Computed values

[DFT-r2SCAN] trigonal BaTlO6I in #149, neutral O self-interstitial (O_i), 27-atom cell, μ_i = μ_i(pure element): formation energy = 1.48 eV
[MS-PBEl] Ag2Al in P4/nmm, (100) surface, 7.1 Å film: work function = 3.84 eV
[TM] monoclinic CdAl4Sb2As2Se in #6: mean electron effective mass = 0.17 m_e
[WC] tetragonal BeGaAlSe4 in #82, neutral Al-site vacancy (V_Al), 56-atom cell, μ_i = μ_i(pure element) (remark: doubtful: it includes the strain energy of another functional's geometry): formation energy = 4.99 eV
[EAM (force field)] monoclinic Ag4PtCu3 in #12: bulk modulus = 134 GPa
[PET-OMat-S (machine-learned potential)] tetragonal Ta5Mo4Fe in #123, neutral Fe-site vacancy (V_Fe), 40-atom cell, μ_i = μ_i(pure element): formation energy = 2.29 eV
[DFT-HSE06] monoclinic MgCd3Zn2O6 in #6: calculated widest gap near the Fermi level = 1.656 eV, calculated gap between filled and empty levels = 1.656 eV
[PET-OMat-S (machine-learned potential)] orthorhombic In2GaSb3 in #44: volume = 34.3 Å³/atom
[DFT-HSE06] triclinic Sn2Si5CGe6 in #1: calculated widest gap near the Fermi level = 0.215 eV, calculated gap between filled and empty levels = 0.215 eV
[PET-OMat-S (machine-learned potential)] rhombohedral ordered Mn3Si0.5Ge1.5 in #160: transverse speed of sound in a polycrystal = 3.275 km/s, elastic Debye temperature = 453.1 K
[r²SCAN+D3(BJ)] tetragonal Na2LiPSe4 in #82: hole mass (harmonic mean over directions) = 0.970 m_e
[DFT-PBEsol] orthorhombic Cu2Al(001) surface in #63, t_film = 4.2 Å: work function = 4.80 eV
[DFT-r2SCAN] monoclinic La2Cu2O5 in #12: calculated band gap = 0.00 eV
[DFT-r2SCAN] rhombohedral ordered In0.8Ga0.2As0.2Sb0.8 in #160: formation energy = -0.25 eV/atom
[rVV10] monoclinic TiMo2S6 in #8, Bi substitutional on Mo (Bi_Mo) (site 2 of 2), 1 out of 6: density of states within about 0.4 eV of the Fermi level = 0.417 states/eV per atom
[DFT (LDA)] LaRu2P2 in I4/mmm, (101) surface, 11.3 Å film (remark: doubtful: it includes the strain energy of another functional's geometry): surface energy = 1.87 J/m2